First-principles data

We ran Boltzmann equation in PET-OMat, on a structure that the potential relaxed and DFT didn't on monoclinic Mn2Cr3O12 in P21/c (temperature: 300) and found that its avg. phonon linewidth/frequency (300 K, BTE, ML potential) is 6.80 %, its ratio of coherences' conductivity κ_C to total lattice thermal conductivity at room temperature (Boltzmann equation, machine-learned force field) is 64.00 %, its Γ_4ph/Γ_total of heat-carrying modes (300 K, BTE, ML potential) is 23.0 % and its Λ at κ_cum/κ_L = 0.5 (MLP-based phonon BTE, 300 K) is 3.9 nm.
We ran Boltzmann equation in PET-OMat, on a structure that the potential relaxed and DFT didn't on triclinic FeB2O4 in P-1 (temperature: 300) and found that its avg. phonon linewidth/frequency (300 K, BTE, ML potential) is 1.20 %, its ratio of coherences' conductivity κ_C to total lattice thermal conductivity at room temperature (Boltzmann equation, machine-learned force field) is 4.00 %, its Γ_4ph/Γ_total of heat-carrying modes (300 K, BTE, ML potential) is 5.0 % and its Λ at κ_cum/κ_L = 0.5 (MLP-based phonon BTE, 300 K) is 14.3 nm.
We ran Boltzmann equation in PET-MAD, on a structure that the potential relaxed and DFT didn't on SrCd3O4 in Cmmm (temperature: 300) and found that its avg. phonon linewidth/frequency (300 K, BTE, ML potential) is 8.81 %.
We ran Boltzmann equation in PET-OMat, on a structure that the potential relaxed and DFT didn't on Mn2ScO6 in P-31m (temperature: 300) and found that its avg. phonon linewidth/frequency (300 K, BTE, ML potential) is 1.20 %, its ratio of coherences' conductivity κ_C to total lattice thermal conductivity at room temperature (Boltzmann equation, machine-learned force field) is 3.00 %, its Γ_4ph/Γ_total of heat-carrying modes (300 K, BTE, ML potential) is 5.0 % and its Λ at κ_cum/κ_L = 0.5 (MLP-based phonon BTE, 300 K) is 22.4 nm.
We ran Boltzmann equation in PET-MAD, on a structure that the potential relaxed and DFT didn't on cubic K6SrCl8 in Fm-3m (temperature: 300) and found that its avg. phonon linewidth/frequency (300 K, BTE, ML potential) is 4.00 %.
When MnWO4 in P2/c (temperature: 300) is calculated with Boltzmann equation in PET-OMat, on a structure that the potential relaxed and DFT didn't, the avg. phonon linewidth/frequency (300 K, BTE, ML potential) is 1.88 %, the ratio of coherences' conductivity κ_C to total lattice thermal conductivity at room temperature (Boltzmann equation, machine-learned force field) is 4.74 %, the Γ_4ph/Γ_total of heat-carrying modes (300 K, BTE, ML potential) is 4.5 % and the Λ at κ_cum/κ_L = 0.5 (MLP-based phonon BTE, 300 K) is 21.6 nm.
We ran Boltzmann equation in PET-OMat, on a structure that the potential relaxed and DFT didn't on triclinic CuCrO4 in P-1 (temperature: 300) and found that its avg. phonon linewidth/frequency (300 K, BTE, ML potential) is 4.07 %, its ratio of coherences' conductivity κ_C to total lattice thermal conductivity at room temperature (Boltzmann equation, machine-learned force field) is 10.74 %, its Γ_4ph/Γ_total of heat-carrying modes (300 K, BTE, ML potential) is 20.7 % and its Λ at κ_cum/κ_L = 0.5 (MLP-based phonon BTE, 300 K) is 16.8 nm.